The nearest metal to an H on metal at an O vacancy holding one H (charge -1; with two electrons trapped on metals) in low-density non-crystalline InGaZnO4 (mass density 4.75 g/cm³) was studied in LAK ΔSCF on r²SCAN geometries (remark: not checked against measurements; a learned potential made the glass; some sites may ionize in a larger cell; some sites aren't minima in HSE06; most sites are probably less stable than at charge +1), where its intersite spread in the chemical shift of the In 3d photoelectron binding energy (1σ, restricted to the 4 sites where that atom is In) equals 0.34 eV.